rev-vdW-DF2 gives the reaction Ru(PhEt)(chd)* + O* → Ru(PhEt)* + cyclo[CH(O)CH2CH2CHCHCH]* on Ru(10-15) (PhEt: ethylbenzene, chd: 1,3-cyclohexadiene) (remark: the saddle is only one stage's, and another may be higher; the barrier may be too low, as DFT didn't follow the whole path; the barrier may be far too high, as the path may not begin at the reactant's lowest pose; the path may not begin at the reactant's pose; DFT didn't follow the whole path; the saddle is mainly another motion than the bond's breaking) a forming C-O bond distance at the TS of 1.45 Å, a TS imaginary mode frequency with a frozen slab (absolute value) of 53 cm^-1, a net atomic Bader charges summed over the adsorbate in the transition state of -0.93 e and a zero-point energy correction to the forward activation energy of -0.01 eV.